Formula & Symmetry & Case & Functional & Result \\
\hline
Mg2NiPd & Fm-3m & - & vdW-DF2 & frequency of the lowest Γ-point optical mode (negative values denote imaginary frequencies) 105.3 cm⁻¹ \\
Cs$_2$K$_2$CdP$_2$ & R$\bar{3}$m & - & DFT-r2SCAN & frequency of the lowest Γ-point optical mode (negative values denote imaginary frequencies) 36.70 cm⁻¹; κ$_l$,avg (300 K) 0.780 W/m-K; lattice thermal conductivity perpendicular to the c axis at 300 K 0.834 W/m-K; phonon thermal conductivity along the c-axis at 300 K 0.674 W/m-K; average lattice thermal conductivity of the isotopically pure crystal at 300 K 0.782 W/m-K \\
Sc$_3$In$_2$Al & P4/mmm & - & MACE-MPA-0 (machine-learned potential) & frequency of the lowest Γ-point optical mode (negative values denote imaginary frequencies) 66.61 cm⁻¹ \\
BeCd$_4$Se$_3$Te$_2$ & Imm2 & under 3 GPa & DFT-HSE06 & frequency of the lowest Γ-point optical mode (negative values denote imaginary frequencies) 24.50 cm⁻¹ \\
In$_7$Sn$_2$ & P$\bar{3}$1m & +0.8% biaxial strain parallel to (11$\bar{2}$0) & PET-OMat-S (machine-learned potential) & frequency of the lowest Γ-point optical mode (negative values denote imaginary frequencies) 11.91 cm⁻¹ \\
CoSnO$_2$ & P6$_3$/mmc & - & DFT-r2SCAN & frequency of the lowest Γ-point optical mode (negative values denote imaginary frequencies) 38.23 cm⁻¹ \\
ScGaAlN$_3$ & P3m1 & - & DFT-PBEsol & frequency of the lowest Γ-point optical mode (negative values denote imaginary frequencies) 136.5 cm⁻¹; average electronic part of the relative permittivity 7.974; orientationally averaged refractive index in the long-wavelength limit 2.824 \\
wurtzite GaN & P63mc & +3% biaxial strain in the (10-10) plane & PBE0 & frequency of the lowest Γ-point optical mode (negative values denote imaginary frequencies) 143.7 cm⁻¹ \\
AsSeCl & P3m1 & -1.5% biaxial strain parallel to (0001) & PET-MAD-S 1.6+D3(BJ) (machine-learned potential) & frequency of the lowest Γ-point optical mode (negative values denote imaginary frequencies) 100.2 cm⁻¹ \\
Eu$_2$O$_2$Se & P$\bar{3}$m1 & - & DFT-PBEsol & frequency of the lowest Γ-point optical mode (negative values denote imaginary frequencies) 97.50 cm⁻¹ \\
Mg$_3$O$_2$Se & Immm & - & SevenNet-0 (machine-learned potential) & frequency of the lowest Γ-point optical mode (negative values denote imaginary frequencies) -202.2 cm⁻¹ \\
Cs$_2$AuCdI & P4/nmm & under 2 GPa & DFT-HSE06 & frequency of the lowest Γ-point optical mode (negative values denote imaginary frequencies) 11.42 cm⁻¹ \\